First-principles data

a free-standing (-111) film of 6 cation layers cut from monoclinic (P21/c) ZrO2 (bare, doped with 2 Al for Zr and 1 O vacancy per 44 Å² cell, dopants in the outermost cation layer) was studied in one-shot HSE06 on r²SCAN+rVV10 orbitals and geometries (remark: not checked against measurements), where its E<sub>sol</sub>(Al) w.r.t. α-Al₂O₃ and monoclinic ZrO<sub>2</sub> equals 0.874 eV per Al.